Within ωB97M-V/SMD//B3LYP-D4, the aqueous-phase hydrolysis of the In-As linkage by H3O⁺ in the In(OH)2(H2O)-AsH2 cluster representing InAs (3 further explicit waters, etchant at 1 mol/L, hydrolysis) (remark: this method missed its lab check; includes the metal's uptake of water; the metal may hold too few waters) is found to have a Gibbs energy of the reaction intermediate referenced to the infinitely separated reactants (bond still intact, nothing newly coordinated to the metal except water, 25 °C) of -1.0 kJ mol⁻¹, a G(TS2) − G(separated reactants) for the In–As bond-breaking step at 25 °C of 14.6 kJ mol⁻¹ and a ΔG(separated reactants → product complex) at 25 °C of 1.5 kJ mol⁻¹.

the aqueous cleavage of the Si-O bond of Si(CH3)(OH)2-OSiH3 (a cluster model of a low-k organosilicate) by water (helped by F⁻) (3 further explicit waters, etchant at 1 mol/L, associative path) was studied in r2SCAN-D4/SMD//B3LYP-D4 (remark: this method missed its lab check), where its free energy of the adduct intermediate relative to the isolated reactants at 25 °C equals 73.1 kJ mol⁻¹ and its G(TS2) − G(separated reactants) for Si–O bond breaking with H transfer at 25 °C equals 78.3 kJ mol⁻¹.